SevenNet-l3i5 (machine-learned potential) predicts that ordered GaP0.2As0.8 [R3m, rhombohedral] (biaxial ε∥ = -0.5%, (0001) plane) has a ΔE vs. the undeformed cell of 0.475 meV per atom and a mean biaxial stress (tension positive) of -0.660 GPa.
SevenNet-0 (machine-learned potential) predicts that Ti2CrN3 [Immm, orthorhombic] (biaxial ε∥ = +0.8%, (001) plane) has a ΔE vs. the undeformed cell of 1.246 meV per atom and a mean biaxial stress (tension positive) of 2.699 GPa.
rigid-ion Morse (force field) gives NiAs-type BaO [P63/mmc] (-0.8% uniaxial strain along [1-100]) a ΔE vs. the undeformed cell of 0.208 meV per atom and a uniaxial normal stress (compression negative) of -0.393 GPa.
GFN1-xTB (tight binding) gives Pb4SSe2Te [Pmm2] (-3% biaxial strain in the (001) plane) (remark: doubtful: it relaxed to a cell whose proportions differ from the given one's by over 8%) a ΔE vs. the undeformed cell of 3.646 meV per atom and a mean biaxial stress (tension positive) of -0.453 GPa.
PET-OMat-S (machine-learned potential) predicts that BaCeNCl3 [Ima2, orthorhombic] (biaxial ε∥ = +1.2%, (001) plane) has a ΔE vs. the undeformed cell of 1.421 meV per atom and a mean biaxial stress (tension positive) of 0.709 GPa.
EAM (force field) gives FeCo6Pt7 [P4/mmm, tetragonal] (biaxial ε∥ = -0.5%, (001) plane) a ΔE vs. the undeformed cell of 0.332 meV per atom and a mean biaxial stress (tension positive) of -0.830 GPa.
MACE-MPA-0 (machine-learned potential) predicts that In3GaAl2Sb6 [P-4m2] (+2% biaxial strain in the (001) plane, other dimensions held) has a ΔE vs. the undeformed cell of 7.739 meV per atom and a mean biaxial stress (tension positive) of 1.807 GPa.
PET-OMat-S (machine-learned potential) gives Na2Zn2CSe [P4mm, tetragonal] (uniaxially strained by -1.2% along [001]) a ΔE vs. the undeformed cell of 0.658 meV per atom and a uniaxial normal stress (compression negative) of -0.887 GPa.
PET-MAD-S 1.6 (machine-learned potential) predicts that 4H-Ge (biaxial ε∥ = -3%, (10-10) plane) has a ΔE vs. the undeformed cell of 17.01 meV per atom and a mean biaxial stress (tension positive) of -4.247 GPa.
PET-OMat-S (machine-learned potential) predicts that a 2D form of MoTe2 (biaxial strain ε∥ = +4%) has a ΔE vs. the undeformed cell of 35.10 meV per atom and a mean in-plane 2D stress (positive = tensile) of 3.517 N/m.
PBE+D3(BJ) predicts that Ti2SiTe6 [C2/m, monoclinic] (biaxial ε∥ = -2%, (001) plane) (remark: doubtful) has a ΔE vs. the undeformed cell of 6.878 meV per atom.
PET-OMAD-S+D3(BJ) (machine-learned potential) gives GeSi2N4 [Pm, monoclinic] (uniaxially strained by -2% along [001]) a ΔE vs. the undeformed cell of 3.459 meV per atom and a uniaxial normal stress (compression negative) of -4.883 GPa.
DFT (LDA) gives a 2D form of PbZrBr6 (biaxial strain ε∥ = -1.5%) a ΔE vs. the undeformed cell of 1.398 meV per atom and a mean in-plane 2D stress (positive = tensile) of -0.273 N/m.
DFT (PBEsol) gives Ba3Ti2SnO9 [Cmmm] (+0.75% biaxial strain in the (010) plane) a ΔE vs. the undeformed cell of 1.417 meV per atom and a mean biaxial stress (tension positive) of 2.584 GPa.
GFN1-xTB (tight binding) predicts that Ga6PAs5 [Cm, monoclinic] (biaxial ε∥ = -1.5%, (001) plane) has a ΔE vs. the undeformed cell of 4.034 meV per atom and a mean biaxial stress (tension positive) of -1.862 GPa.
PET-OMat-S (machine-learned potential) gives ordered InP0.2As0.8 [Cm, monoclinic] (biaxial ε∥ = -1.5%, (001) plane) a ΔE vs. the undeformed cell of 3.592 meV per atom and a mean biaxial stress (tension positive) of -1.335 GPa.